| Formula | Space group | System | Method | Remark | Result | experiment |
|---|---|---|---|---|---|---|
| WSe3 | Pm-3m, No. 221 | - | PET-MAD-S 1.6 (machine-learned potential) | - | lowest q = 0 optical phonon frequency ν_opt (minus sign if imaginary) -75.69 cm-1 | - |
| ordered Si0.5Ge2.5P4 | Pm, No. 6 | - | AM05 | - | theoretical band gap Eg 0.0 eV | - |
| RbAlSiO4 | P6_3, No. 173 | +3% strain along [11-20], no Poisson relaxation | LDA | - | theoretical Eg (direct) 4.164 eV | - |
| Mg3ZnO4 | P4/mmm | - | r²SCAN | - | theoretical Eg (direct) 4.028 eV | - |
| PdAgAuIn | P3m1, No. 156 | - | PET-OMat-S (machine-learned potential) | without LO-TO splitting | ω_max(Γ) 186 cm-1 | - |
| H2CuSiO4 | Pm | - | GGA-PBEsol | - | mass density 4.328 g/cm³; average nearest-neighbor distance 1.355 Å; unit cell dimension a 4.483 Å; b-axis lattice constant 2.736 Å; lattice constant c 5.040 Å; conventional unit-cell parameter β 101.9 degrees | H2CuSiO4 (dioptase, R-3): density 3.298 g/cm³ (X-ray density from cell) |
| SrIn2 | P6_3/mmc, No. 194 | uniaxial strain ε = -2% along [1-100] | GGA-PBE | - | average Poisson strain 0.572 % | - |
| AlBN2 | P-3m1, No. 164 | - | rVV10 | - | hole effective mass (harmonic mean over directions) 2.489 m₀ | - |